Computed values

DFT-LDA predicts that Ti-doped polar orthorhombic HfO2 (Pca2₁) with Ti on 12.5% of cation sites ((111) film at -2% biaxial strain, one quasi-random Hf28Ti4O64 cell, uniform polarization reversal through the tetragonal structure) (remark: the same calculation in r2SCAN+rVV10 missed its lab check; the tetragonal structure is distorted; real films switch at far lower fields) has an intrinsic coercive field for forward switching, from the steepest slope of the energy path of 14.3 MV/cm and a theoretical intrinsic coercivity from the steepest slope of the polarization-reversal path, backward of 12.3 MV/cm.
DFT (PBEsol) gives polar orthorhombic (Pca21) ZrO2 with Ge on 6.25% of the cation sites and Ti on 6.25% of the cation sites (stress-free, one quasi-random Zr28Ge2Ti2O64 cell, uniform polarization reversal with the polar and spacer layers swapping roles) (remark: the same calculation in r2SCAN+rVV10 missed its lab check; the polar phase is strongly distorted; real films switch at far lower fields) an intrinsic coercive field for forward switching, from the steepest slope of the energy path of 4.1 MV/cm and a theoretical intrinsic coercivity from the steepest slope of the polarization-reversal path, backward of 4.5 MV/cm.
r2SCAN meta-GGA predicts that wurtzite Zn0.67Mg0.33O with Al on 4.17% of the cation sites and compensating vacancies on 2.08% of the cation sites (stress-free, one quasi-random Zn29Mg16Al2O48 cell, uniform polarization reversal through the layered hexagonal structure) (remark: the same calculation in r2SCAN+rVV10 missed its lab check; real films switch at far lower fields) has an intrinsic coercive field for forward switching, from the steepest slope of the energy path of 13.0 MV/cm and a theoretical intrinsic coercivity from the steepest slope of the polarization-reversal path, backward of 11.2 MV/cm.
r2SCAN meta-GGA gives Cd-doped wurtzite ZnO with Cd on 25% of cation sites ((0001) film at +3% biaxial strain, one quasi-random Zn36Cd12O48 cell, uniform polarization reversal through the layered hexagonal structure) (remark: the same calculation in r2SCAN+rVV10 missed its lab check; real films switch at far lower fields) an intrinsic coercive field for forward switching, from the steepest slope of the energy path of 14.4 MV/cm and a theoretical intrinsic coercivity from the steepest slope of the polarization-reversal path, backward of 14.2 MV/cm.
DFT-LDA predicts that wurtzite AlN with Ca on 8.33% of the cation sites and Hf on 8.33% of the cation sites ((0001) film at +2% biaxial strain, one quasi-random Al40Ca4Hf4N48 cell, uniform polarization reversal through the layered hexagonal structure) (remark: the same calculation in r2SCAN+rVV10 missed its lab check; real films switch at far lower fields) has an intrinsic coercive field for forward switching, from the steepest slope of the energy path of 20.3 MV/cm and a theoretical intrinsic coercivity from the steepest slope of the polarization-reversal path, backward of 19.5 MV/cm.
DFT (PBEsol) predicts that polar orthorhombic (Pca21) ZrO2 with Ge on 3.12% of the cation sites and Sn on 3.12% of the cation sites (stress-free, one quasi-random Zr30GeSnO64 cell, uniform polarization reversal through the tetragonal structure) (remark: the same calculation in r2SCAN+rVV10 missed its lab check; real films switch at far lower fields) has an intrinsic coercive field for forward switching, from the steepest slope of the energy path of 7.6 MV/cm and a theoretical intrinsic coercivity from the steepest slope of the polarization-reversal path, backward of 8.4 MV/cm.
r2SCAN meta-GGA predicts that wurtzite AlN with Zn on 16.7% of the cation sites and Zr on 16.7% of the cation sites ((0001) film at +3% biaxial strain, one quasi-random Al32Zn8Zr8N48 cell, uniform polarization reversal through the layered hexagonal structure) (remark: the same calculation in r2SCAN+rVV10 missed its lab check; real films switch at far lower fields) has an intrinsic coercive field for forward switching, from the steepest slope of the energy path of 17.2 MV/cm and a theoretical intrinsic coercivity from the steepest slope of the polarization-reversal path, backward of 16.5 MV/cm.
DFT-LDA predicts that polar orthorhombic (Pca21) Hf0.5Zr0.5O2 with Y on 6.25% of the cation sites and Ta on 6.25% of the cation sites ((001) film at 0% biaxial strain, one quasi-random Hf14Zr14Y2Ta2O64 cell, uniform polarization reversal with oxygen crossing the cation planes, through Pbcm) (remark: the same calculation in r2SCAN+rVV10 missed its lab check; real films switch at far lower fields) has an intrinsic coercive field for forward switching, from the steepest slope of the energy path of 16.9 MV/cm and a theoretical intrinsic coercivity from the steepest slope of the polarization-reversal path, backward of 17.1 MV/cm.
r2SCAN+rVV10 predicts that Ti-doped polar orthorhombic ZrO2 (Pca2₁) with Ti on 12.5% of cation sites ((111) film at 0% biaxial strain, one quasi-random Zr28Ti4O64 cell, uniform polarization reversal with oxygen crossing the cation planes, through Pbcm) (remark: this method missed its lab check; real films switch at far lower fields) has an intrinsic coercive field for forward switching, from the steepest slope of the energy path of 11.7 MV/cm and a theoretical intrinsic coercivity from the steepest slope of the polarization-reversal path, backward of 12.0 MV/cm.
DFT (PBEsol) gives Ce-doped polar orthorhombic HfO2 (Pca2₁) with Ce on 12.5% of cation sites ((001) film at +2% biaxial strain, one quasi-random Hf28Ce4O64 cell, uniform polarization reversal with the polar and spacer layers swapping roles) (remark: the same calculation in r2SCAN+rVV10 missed its lab check; real films switch at far lower fields) an intrinsic coercive field for forward switching, from the steepest slope of the energy path of 21.4 MV/cm and a theoretical intrinsic coercivity from the steepest slope of the polarization-reversal path, backward of 21.8 MV/cm.
r2SCAN meta-GGA predicts that polar orthorhombic (Pca21) HfO2 with Er on 6.25% of the cation sites and compensating vacancies on 1.56% of the O sites ((111) film at +2% biaxial strain, one quasi-random Hf30Er2O63 cell, uniform polarization reversal with the polar and spacer layers swapping roles) (remark: the same calculation in r2SCAN+rVV10 missed its lab check; another path to the same state is lower; real films switch at far lower fields) has an intrinsic coercive field for forward switching, from the steepest slope of the energy path of 12.0 MV/cm and a theoretical intrinsic coercivity from the steepest slope of the polarization-reversal path, backward of 10.8 MV/cm.
r2SCAN+rVV10 predicts that the polar Pca2₁ phase of Hf0.5Zr0.5O2 with 6.25 cat.% Lu and compensating vacancies on 1.56% of O sites ((001) film at 0% biaxial strain, one quasi-random Hf15Zr15Lu2O63 cell, uniform polarization reversal with oxygen crossing the cation planes, through Pbcm) (remark: this method missed its lab check; real films switch at far lower fields) has an intrinsic coercive field for forward switching, from the steepest slope of the energy path of 17.7 MV/cm and a theoretical intrinsic coercivity from the steepest slope of the polarization-reversal path, backward of 16.3 MV/cm.